DFT results

formula	space group	theory	formation energy from the elements [eV atom⁻¹]
hcp Au	P63/mmc	DFT-r2SCAN	0.00
intermetallic Hf3Fe7Co2	R-3m	DFT-r2SCAN	-0.17